Computed values

| compound | space group | system | method | remark | result |
|---|---|---|---|---|---|
| zinc-blende gallium arsenide | - | vacancy–Si defect pair (V<sub>Ga</sub>–Si<sub>Ga</sub>), charge 0, spin 1, about C1 symmetry, nucleus: Si with 4 As at 2.36 to 2.40 Å, part of the defect, 6.11 Å from the atom with the most spin | DD-PBE0 on HSE06 geometries | the ground state is unsure; the isotropic part lacks core polarization | ²⁹Si a<sub>iso</sub> -0.96 MHz; ²⁹Si dipolar hyperfine coupling T (A∥ = a<sub>iso</sub> + 2T) -0.58 MHz |
| the aqueous cleavage of the Si-O bond of Si(C(CH3)3)(OH)2-OSiH3 (a cluster model of a low-k film or a silane's monolayer) by water | - | 3 further explicit waters, in pure water, associative path | r²SCAN-D4/SMD//B3LYP-D4 | this method missed its lab check; in ωB97M-V/SMD it lies below a neighboring minimum, so is no barrier from that side | free energy of activation from the separated reactants to the first transition state at 25 °C (Si–O bond formation with 2 hydrogen transfers) 97.1 kJ mol⁻¹; ΔG(separated reactants → TS2) for Si–O bond cleavage with transfer of hydrogen at 25 °C 103.2 kJ mol⁻¹ |
| a-InGaZnO (In:Ga:Zn = 5:1:3) | - | O atom (bonded to 2 In and 1 Zn; 3.65 Å from the defect) at interstitial H (charge +1; as a hydroxyl; nearest metals In at 2.5 Å, Ga at 2.5 Å, Zn at 2.9 Å, In at 2.9 Å and In at 3.1 Å) | DFT-r2SCAN | such values missed their lab check; a learned potential made the glass; includes a lasting rearrangement of the glass | ¹⁷O quadrupolar coupling constant C_Q 5.72 MHz; asymmetry parameter of the nuclear quadrupole interaction 0.59 |
| non-crystalline Ga<sub>2</sub>O<sub>3</sub> | - | O atom (bonded to 3 Ga; 2.82 Å from the defect) at an O vacancy with one H 2.4 Å away (charge -1; as H on metal; the missing O was bonded to 4 Ga; the metals nearest to the vacant site are Ga at 1.2 Å, Ga at 1.5 Å, Ga at 3.2 Å, Ga at 3.4 Å and Ga at 3.4 Å) | LAK on r²SCAN geometries | such values missed their lab check; a learned potential made the glass; metals trap two of the electrons | ¹⁷O quadrupolar coupling constant C_Q 5.29 MHz |
| monoclinic As2Se3 | P21/c | K on As's site, on the 4e site with 3 Se neighbours at a mean 2.42 Å, with the pure elements as reservoirs | DFT-HSE06 | not checked against measurements | ΔH<sub>f</sub> (E<sub>F</sub> = E<sub>VBM</sub> + E<sub>g</sub>/2) -0.98 eV; stable charge state q at midgap E<sub>F</sub> 0.00 e; formation energy at the VBM for charge state 0 -0.98 eV; formation energy at the VBM for charge state -2 1.88 eV |
| [TeO(C<sub>6</sub>H<sub>5</sub>O<sub>7</sub>)(OH)<sub>3</sub>]²⁻ in aqueous solution | - | octahedral, singlet, ligand bound by 1 alcohol O and 1 carboxyl O, protonated at carboxyl O; ligand, in any protonation state: citrate | B3LYP-D4/C-PCM with no outer waters | - | bond length from Te to the ligand's alcohol O 1.998 Å; Te–O(carboxyl) distance 2.114 Å; Te–oxo bond length 1.872 Å; min. bond length (Te-OH) 1.968 Å; d<sub>max</sub>(Te–OH) 1.973 Å |
| H<sub>3</sub>PO<sub>4</sub> etching of the Si–O bond of Si(CH<sub>3</sub>)<sub>2</sub>–O in the cyclic cluster Si(CH<sub>3</sub>)<sub>2</sub>O(SiH<sub>2</sub>O)<sub>2</sub> modelling a low-k organosilicate, in aqueous solution | - | adduct-free direct pathway, 1 M etchant, 3 added explicit waters | PBE0-D3(BJ)/SMD//B3LYP-D4 | this method missed its lab check; the change with temperature is unreliable | per-bond log10 TST rate (rate in s⁻¹) for 1 M etchant at T = 80 °C -3.4; per-bond log10 TST rate (rate in s⁻¹) for 1 M etchant at T = 160 °C -2.3 |
| gaseous Mg(SiMe3)2 | - | name: bis(trimethylsilyl)magnesium | binary-encounter-Bethe (BEB) theory on Hartree-Fock orbitals with an ωB97M-V threshold | not checked against measurements | electron energy at the ionization cross section maximum 64 eV |
| reaction Co(tmeda)Cl2* → Co(CH3N(CH3)CH2CHN(CH3)CH3)Cl2* + H* on Si-terminated CoSi2(111) precovered with 5.4 CH3 per nm² | - | 1.49 nm² cell, tmeda: tetramethylethylenediamine | RPBE//rev-vdW-DF2 | the surface itself rearranges; any barrier to entering the layer is left out; only an estimate, as no saddle converged | transition-state energy referenced to the vapour-phase reactant 1.69 eV |
| one adsorbed S atom on an W(110) substrate | - | - | r²SCAN+rVV10 | - | shortest interatomic distance to W at the equilibrium adsorption site (lowest in energy) 2.39 Å; vertical distance above the outermost atom of the clean surface, at the minimum-energy site 1.72 Å; Bader charge in the most favourable adsorption site -0.91 e; abs(μ<sub>spin</sub>) on the adatom (Hirshfeld, lowest site) 0.00 μB |
| amorphous In-Ga-Zn oxide (In:Ga:Zn = 1:1:2) | - | O atom (bonded to 4 Zn; 3.47 Å from the defect) at an O vacancy holding two H (charge 0; as two H on metals; the missing O was bonded to 2 In and 2 Zn; nearest metals Zn at 1.8 Å, In at 2.2 Å, In at 2.4 Å, Zn at 2.6 Å and Ga at 3.3 Å) | DFT-r2SCAN | not checked against measurements; a learned potential made the glass; with the core hole its sign may differ | initial-state oxygen 1s core-electron binding energy minus its mean value in the film without defects 0.31 eV; change in the atom's initial-state O 1s binding energy on introducing the defect 0.05 eV |
| amorphous InGaO_x (In/Ga = 3/1) | - | O atom (bonded to 2 In and 2 Ga; 3.76 Å from the defect) at an O vacancy (charge +2; the missing O was bonded to 4 In; nearest metals In at 2.2 Å, In at 2.4 Å, In at 2.7 Å, In at 2.7 Å and In at 3.3 Å) | LAK on r²SCAN geometries | such values missed their lab check; a learned potential made the glass; includes a lasting rearrangement of the glass | ¹⁷O quadrupolar coupling constant C_Q -2.21 MHz |
| wurtzite gallium nitride | - | vacancy–Mn defect pair (V<sub>N</sub>–Mn<sub>Ga</sub>), charge 0, spin 5/2, about Cs symmetry, nucleus: N with 4 Ga at 1.94 to 1.97 Å, 3.16 Å from the atom with the most spin | DFT-HSE06 | - | isotropic part of the nitrogen-14 hyperfine tensor 1.60 MHz; ¹⁴N anisotropic hyperfine constant b (A∥ = a + 2b) 0.35 MHz; ¹⁴N quadrupole coupling constant e²qQ/h 0.75 MHz; nuclear quadrupole coupling asymmetry η 0.06; Voronoi spin population of the atom 0.026 electrons; net s-electron spin within the atom's projector augmented-wave sphere 0.003 electrons |
| the gas-phase protolysis Ta(CH3)3Cl2 + CH3CH2OH → Ta(CH3CH2O)(CH3)2Cl2 + CH4 | - | - | transition-state theory with Eckart tunneling on PW6B95-D3(BJ)//ωB97X-D3(BJ) | the same calculation in ωB97M-V missed its lab check on rates | log₁₀ of the rate coefficient in cm³ molecule⁻¹ s⁻¹ at 100 °C in the high-pressure limit -19.8; log₁₀ of the rate coefficient in cm³ molecule⁻¹ s⁻¹ at 200 °C in the high-pressure limit -19.0; log₁₀ of the rate coefficient in cm³ molecule⁻¹ s⁻¹ at 300 °C in the high-pressure limit -18.4; log₁₀ of the rate coefficient in cm³ molecule⁻¹ s⁻¹ at 400 °C in the high-pressure limit -17.9 |
| hydroxylated m-HfO<sub>2</sub>(-111) surface with terminal OH, bridging OH and H<sub>2</sub>O coverages of 2.3, 2.3 and 2.3 nm⁻² | - | surface Hf atom (bonded to 6 O; 2.3 Å below the adsorbate-free surface's top heavy atom) beside intact adsorbed Hf(NEtMe)4, adsorption density 0.76 nm⁻² | PBEsol ΔSCF on r²SCAN+rVV10 geometries | its lab check passed, but had no case like this; at best metastable, as a reacted form is lower; a bond of the surface opens; less sure for a transition metal in a compound | Hf 4f7/2 core-level shift with respect to the substrate line 0.03 eV |
| α-cristobalite SiO2(101) with 2.4 OSiMe3 and 2.4 OH per nm² | - | C atom (in a molecule with no bond to the surface; bonded to 3 H and C; C-C 1.53 Å) of intact adsorbed 2,2,6,6-tetramethyl-3,5-heptanedione (enol), coverage 0.61 per nm² | PBEsol ΔSCF on r²SCAN+rVV10 geometries | not checked against measurements; one of several forms of this termination | core-level C 1s binding-energy shift (relative to C bonded to 3 H and C in gaseous Hthd, a mean over 3 such atoms) -0.90 eV |
| α-tellurium dioxide | P4<sub>1</sub>2<sub>1</sub>2, tetragonal | Pt at the Te position (Pt<sub>Te</sub>) | DD-RSH-CAM | this charge state isn't settled | nearest-neighbour Pt–O distance, charge state +4 1.87 Å; off-center displacement of Pt (charge state +4) 0.86 Å; nearest-neighbour Pt–O distance, charge state +3 1.88 Å; off-center displacement of Pt (charge state +3) 0.92 Å; nearest-neighbour Pt–O distance, charge state 0 1.81 Å; off-center displacement of Pt (charge state 0) 0.49 Å |
| ligand-exchange pathway from SiF<sub>3</sub>CH<sub>3</sub> + Al(CH<sub>3</sub>)<sub>3</sub> to SiF<sub>2</sub>(CH<sub>3</sub>)<sub>2</sub> + Al(CH<sub>3</sub>)<sub>2</sub>F in the gas phase | - | - | PBE0-D3(BJ)//ωB97X-D3(BJ) | not checked against measurements | ΔH<sub>r</sub>(T = 298 K) -50.2 kJ mol⁻¹ |
| bare Pd(111) | - | ordered monolayer of the phosphonic acid C10H6F17O3P (R-PO(OH)2 → RPO3H* + ½ H2, R = 1H,1H,2H,2H-perfluorodecyl), 2.54 molecules per nm², 1 per cell | r²SCAN+rVV10 on rev-vdW-DF2 geometries | not checked against measurements; r2SCAN+rVV10's magnetism here may be an artefact; without spin, though the layer may be magnetic | average reaction energy per adsorbate (uncoated surface and gas as reference, negative = favourable) -1.98 eV |
| N-doped 4H-SiC (P6₃mc, 0.781% of Si sites substituted, 3.8×10²⁰ cm⁻³) | - | periodically repeated neutral dopants, k site coordinated by 4 C, r2SCAN lattice constants of the pristine host, site symmetry m, no SOC | LAK on r²SCAN geometries | not checked against measurements; another form is close in energy, and other methods may prefer it; one dopant per cell can't show mixed charge states | no. of free carriers per dopant (host conduction or valence band) 0.00 |
| zinc-blende SiGe | F-43m | Tc on Si's site, an ordered alloy, charge 0, spin 1/2, about D2d symmetry, nucleus: Ge with 3 Si at 2.40 to 2.41 Å and 1 Tc at 2.42 Å, 2.42 Å from the atom with the most spin, mean of 4 alike | DFT-HSE06 | the isotropic part lacks core polarization | principal HFCC A(⁷³Ge), smallest in magnitude 17.1 MHz; ⁷³Ge principal hyperfine coupling constant of intermediate magnitude 17.8 MHz; ⁷³Ge A-tensor eigenvalue of largest magnitude 22.3 MHz |
| the reaction SiH2I2* → SiHI2* + H* on Si-terminated tetragonal MoSi2(112) precovered with 4.0 PF3 per nm² | - | 1.24 nm² cell | RPBE//rev-vdW-DF2 | the layer has a lower arrangement that the search missed; the surface itself rearranges; the layer rearranges into a lower form than its reference; the search may have missed a lower arrangement of the layer; only an estimate, as no saddle converged | transition-state energy referenced to the vapour-phase reactant 1.85 eV |
| bare TiO<sub>2</sub>(110) in the rutile structure | - | ordered monolayer of the amine C6H7N (R-NH2 → RNH2*, R = phenyl) | rev-vdW-DF2 | not checked against measurements; sensitive to the slab's thickness; a small difference, which magnifies errors; at one density or more, not every molecule is bonded to the surface | differential reaction energy per molecule from 3.49 to 5.23 molecules/nm² (negative = favorable) -0.5 eV |
| wurtzite aluminum nitride | - | vacancy–S defect pair (V<sub>Al</sub>–S<sub>N</sub>), net spin moment: 2 μB for charge 0, 1 μB for charge -1, metastable defect configuration for charge -1 | DFT-HSE06 | the carrier changes its orbital on the way; from an extrapolated curve; such barriers missed their lab check, and real ones can be far lower | height of the crossing point above the initial-state minimum in the configuration coordinate diagram, electron capture at q = 0 2.34 eV; classical hole-capture energy barrier from the crossing of the configuration-coordinate curves, initial charge -1 0.67 eV |
| the reaction Al(N(CH3)2)(acac)* → Al(acac)* + N(CH3)2* on Al/Cu-terminated θ-CuAl2(101) | - | acac: acetylacetonate | r²SCAN+rVV10//rev-vdW-DF2 | this method puts whole depositions too far uphill | reaction energy relative to isolated adsorbed species, without coadsorbate interactions 0.45 eV |
| Ti<sub>2</sub>AlC | P6<sub>3</sub>/mmc, hexagonal | diffusion of interstitial N, (001) in-plane diffusion, highest-lying saddle configuration, nitrogen neighboured by 1 Al and 2 Ti | DFT-r2SCAN | - | shortest N-Al interatomic distance 1.81 Å; shortest N-Ti interatomic distance 1.90 Å; shortest distance from N to any Al site of the undistorted host lattice 1.42 Å; N hop length 1.82 Å |
| bare θ-TaN(0001), ending in Ta | - | C atom (in C5HF6O2; bonded to 3 F and C; one of 2 alike) of reacted hexafluoroacetylacetone (enol) (split into C5HF6O2 (on Ta) and H (on Ta)), adsorption density 1.12 nm⁻² | r²SCAN+rVV10 | the surface is metastable, as it has a lower form; other products may be lower | d<sub>min</sub>(C–F) 1.34 Å; longest C–F bond length 1.35 Å; interatomic distance between bonded C atoms 1.49 Å; height h above the top non-H atom of the adsorbate-free slab 3.3 Å |
| perovskite BaZrO<sub>3</sub> supercell of 8 formula units with 1 O replaced by N and another 1 by F | - | energetically lowest arrangement found, zero-stress geometry, Pmm2, pseudocubic a ≤ b ≤ c (a shortest, c longest) | DFT-PBEsol | the same calculation in r2SCAN+rVV10 missed its lab check; its symmetry isn't settled | soft phonon frequency for polarization along a 106 1/cm; frequency of the b-polarised soft phonon 117 1/cm; frequency of the soft mode polarized along c 99 1/cm; soft-mode dielectric strength normalised to the sum over all polar phonons (E ∥ a) 0.29; soft-mode fraction of the ionic dielectric constant along b 0.39; fractional soft-mode contribution to ε<sub>ion</sub> along c 0.52 |
| gas-phase dissociation Co(CO)(NO)(py) → Co(CO)(py) + NO | - | py: pyridine | B2GP-PLYP-D3(BJ)//ωB97X-D3(BJ) | not checked against measurements; spin-contaminated; an electronic state is unsure | BDE(0 K) 1.47 eV |
| N vacancy with added O near the interface of Si<sub>3</sub>N<sub>4</sub> on the polar faces of GaN | - | GaN(000-1)/a-Si<sub>3</sub>N<sub>4</sub>, N face, interface 2, distance 1.4 Å into a-Si<sub>3</sub>N<sub>4</sub> | DFT-r2SCAN | one site in one model; not checked against measurements | oxygen binding energy (positive when bound, relative to the free atom) for a charge-conserving reaction at q = +1 7.82 eV; oxygen binding energy (positive when bound, relative to the free atom) for a charge-conserving reaction at q = 0 7.44 eV; oxygen binding energy (positive when bound, relative to the free atom) for a charge-conserving reaction at q = -1 8.20 eV; O binding energy E<sub>b</sub> (free-atom reference, E<sub>F</sub> at the GaN VBM, positive = bound) 7.82 eV; oxygen binding energy referenced to the isolated atom (Fermi energy at the center of the GaN bandgap, positive if favorable) 7.82 eV; E<sub>b</sub> vs. free O atom (E<sub>F</sub> = E<sub>c</sub> of GaN, > 0 if bound) 8.20 eV |
| initially bare VN(100) with 6.0 N per nm² removed and 3 Cl put in place of each | - | 0.67 nm^2 surface supercell | r²SCAN+rVV10 | a rebuilt layer, which a real surface needn't reach; from a provisional projection; its electronic state is in doubt | pre-modification mean ICOHP of the back bonds to N that survive, at surface V that becomes bonded to 1 added Cl -3.16 eV; mean ICOHP of the intact V–N back bonds after modification, for surface V bonded to 1 added Cl -3.20 eV |
| Ir substituting for one Al atom at a depth of 4.4 Å in Al/Ir-terminated IrAl(110) | - | - | r²SCAN+rVV10 on rescaled rev-vdW-DF2 geometries | the same calculation in rev-vdW-DF2 missed its lab check on pure metals | substitution energy of Ir for Al relative to bulk Ir and bulk Al 4.41 eV |